Task: estimate the DFT-r2SCAN result for monoclinic Sr3CeNp2N6 (C2/m).
Answer: calculated band gap 0.4 eV